Simulation summary

The etch step (*O)3SiF + CF4(g) → (*O)2SiF2 + *OCF3 (CF4 breaking the Si-O back bond) on a-SiO2 (4.1 F/nm²) (at the Si atom initially bonded to one F (1.56 Å) and three O (1.61, 1.62, 1.64 Å), 1.64 Å bond cleaved, 1.45 nm² surface cell) was studied in transition-state theory on r²SCAN+rVV10 (remark: this method missed its lab check on barriers; one patch of a glass that a learned potential made; one site of one small amorphous model; the surface is metastable, as it has a lower form), where its log10 of the forward rate per vacant site (s⁻¹) from the gas at a reactant partial pressure of 1 Torr and 25 °C equals -49.3, its log10 of the forward rate per vacant site (s⁻¹) from the gas at a reactant partial pressure of 1 Torr and 250 °C equals -27.2, its log10 of the forward rate per vacant site (s⁻¹) from the gas at a reactant partial pressure of 1 Torr and 600 °C equals -15.3, its log10(k/s⁻¹) for barrier crossing from the adsorbed state at 25 °C equals -44.1, its log10(k/s⁻¹) for barrier crossing from the adsorbed state at 250 °C equals -20.1 and its log10(k/s⁻¹) for barrier crossing from the adsorbed state at 600 °C equals -7.3.
Within transition-state theory on HSE06-D3(BJ)//r²SCAN+rVV10, the ligand transfer F* + SiCl2(CH3)2 → Cl* + SiFCl(CH3)2, which hands Cl to a top Ca atom (originally bonded to 7 F) on CaF2(111) (1.52 nm² cell) (remark: r2SCAN+rVV10 missed its lab check on barriers; a lower path may exist) is found to have a base-10 logarithm of the forward rate per unoccupied site in s⁻¹, from the gas at 1 Torr, 150 °C of 0.6, a base-10 logarithm of the forward rate per unoccupied site in s⁻¹, from the gas at 1 Torr, 250 °C of 0.5, a base-10 logarithm of the forward rate per unoccupied site in s⁻¹, from the gas at 1 Torr, 350 °C of 0.4, a log10(k/s⁻¹) from the adsorbed state at 150 °C of 6.1, a log10(k/s⁻¹) from the adsorbed state at 250 °C of 7.1 and a log10(k/s⁻¹) from the adsorbed state at 350 °C of 7.9.
The reaction Si-H* + VCl4 → Si-VCl3* + HCl (ligand exchange on a hydrogen-ended surface) on silicon (100)-(2×1) surface, dimer dangling bonds each saturated by one H (surface supercell of 1.18 nm²) was studied in transition-state theory on rev-vdW-DF2//r²SCAN+rVV10 (remark: not checked against measurements), where its log10 of the rate in s⁻¹ per unoccupied site for gas-phase reactant at 1 Torr crossing the barrier at 100 °C equals -9.6, its log10 of the rate in s⁻¹ per unoccupied site for gas-phase reactant at 1 Torr crossing the barrier at 200 °C equals -7.4, its log10 of the rate in s⁻¹ per unoccupied site for gas-phase reactant at 1 Torr crossing the barrier at 300 °C equals -5.8, its log10 of the rate in s⁻¹ per unoccupied site for gas-phase reactant at 1 Torr crossing the barrier at 400 °C equals -4.7, its log10(k/s⁻¹) from the adsorbed state at 100 °C equals -2.6 and its log10(k/s⁻¹) from the adsorbed state at 200 °C equals 0.5.
The etch step (*Si)2SiCl2 + HCl(g) → (*Si)SiCl3 + *SiH (HCl breaking the Si-Si back bond; once the site has reacted with 1 HCl) on Cl-terminated Si0.5Ge0.5(100)-(2×1) with one Cl per dimer atom (target Si starting with two Si–Cl bonds (2.06, 2.07 Å) and two Si–Si bonds (2.36, 2.38 Å), 2.38 Å bond severed, in-plane cell area 1.22 nm²) was studied in transition-state theory on rev-vdW-DF2//r²SCAN+rVV10 (remark: r2SCAN+rVV10 missed its lab check on barriers; includes the strain of a crowded layer; one random arrangement of the alloy; other bonds change too), where its log10 of the forward rate per vacant site (s⁻¹) from the gas at a reactant partial pressure of 1 Torr and 25 °C equals -19.3, its log10 of the forward rate per vacant site (s⁻¹) from the gas at a reactant partial pressure of 1 Torr and 250 °C equals -10.0, its log10 of the forward rate per vacant site (s⁻¹) from the gas at a reactant partial pressure of 1 Torr and 600 °C equals -4.9, its log10(k/s⁻¹) for barrier crossing from the adsorbed state at 25 °C equals -13.7 and its log10(k/s⁻¹) for barrier crossing from the adsorbed state at 250 °C equals -3.5.
Within transition-state theory on rev-vdW-DF2//r²SCAN+rVV10, the reaction GeH3SiH3(g) + H* → SiH3* + GeH4(g) (exchange with a surface group; the two bonds swap partners) at a surface Ge atom on Ge(111):H (surface supercell of 1.25 nm²) (remark: not checked against measurements) is found to have a log10 of the rate in s⁻¹ per unoccupied site for gas-phase reactant at 1 Torr crossing the barrier at 300 °C of -13.1, a log10 of the rate in s⁻¹ per unoccupied site for gas-phase reactant at 1 Torr crossing the barrier at 400 °C of -10.7, a log10 of the rate in s⁻¹ per unoccupied site for gas-phase reactant at 1 Torr crossing the barrier at 500 °C of -8.9, a log10(k/s⁻¹) from the adsorbed state at 300 °C of -4.0 and a log10(k/s⁻¹) from the adsorbed state at 400 °C of -1.5.
The reaction InCH3(g) + H* → InH(CH3)* (insertion in a surface bond) at a surface N atom on H-terminated GaN(000-1) (H adatoms at 0.75 per surface atom, 1.05 nm² cell) was studied in transition-state theory on HSE06-D3(BJ)//r²SCAN+rVV10 (remark: not checked against measurements), where its log10 of the rate in s⁻¹ per unoccupied site for gas-phase reactant at 1 Torr crossing the barrier at 700 °C equals 0.9, its log10 of the rate in s⁻¹ per unoccupied site for gas-phase reactant at 1 Torr crossing the barrier at 900 °C equals 1.2, its log10 of the rate in s⁻¹ per unoccupied site for gas-phase reactant at 1 Torr crossing the barrier at 1100 °C equals 1.5, its log10(k/s⁻¹) from the adsorbed state at 700 °C equals 5.1, its log10(k/s⁻¹) from the adsorbed state at 900 °C equals 6.5 and its log10(k/s⁻¹) from the adsorbed state at 1100 °C equals 7.5.
The ligand transfer F* + SiHCl(CH3)2 → H* + SiFCl(CH3)2, which hands H to a top In atom (originally bonded to 6 F) on InF3 (01-12) surface (cell area 1.17 nm²) was studied in transition-state theory on ωB97M-V//r²SCAN+rVV10 (remark: r2SCAN+rVV10 missed its lab check on barriers; other bonds change too; the products lie above the transition state), where its base-10 logarithm of the forward rate per unoccupied site in s⁻¹, from the gas at 1 Torr, 150 °C equals 1.8, its base-10 logarithm of the forward rate per unoccupied site in s⁻¹, from the gas at 1 Torr, 250 °C equals 1.6 and its base-10 logarithm of the forward rate per unoccupied site in s⁻¹, from the gas at 1 Torr, 350 °C equals 1.4.
Within transition-state theory on RPBE//r²SCAN+rVV10, the etch step (*N)(*O)2Si(OH) + H2O(g) → (*O)2Si(OH)2 + *NH (H2O breaking the Si-N back bond, with a neighbouring group of the surface as the proton's relay) on amorphous Si2N2O with 1.7 NH2, 3.4 OH and 3.4 NH per nm² (at the Si that starts bonded to O at 1.62, O at 1.63, O at 1.63 and N at 1.71 Å, whose 1.71 Å bond breaks, 1.18 nm² cell) (remark: r2SCAN+rVV10 missed its lab check on barriers; a higher saddle may lie on the way; a lower path may exist; its edge-sharing tetrahedra may be unusually reactive; one patch of a glass that a learned potential made; one site of one small amorphous model; the surface is metastable, as it has a lower form) is found to have a log10 of the forward rate per vacant site (s⁻¹) from the gas at a reactant partial pressure of 1 Torr and 250 °C of -7.0, a log10 of the forward rate per vacant site (s⁻¹) from the gas at a reactant partial pressure of 1 Torr and 600 °C of -3.8, a log10(k/s⁻¹) for barrier crossing from the adsorbed state at 25 °C of -7.6, a log10(k/s⁻¹) for barrier crossing from the adsorbed state at 250 °C of 0.9 and a log10(k/s⁻¹) for barrier crossing from the adsorbed state at 600 °C of 5.4.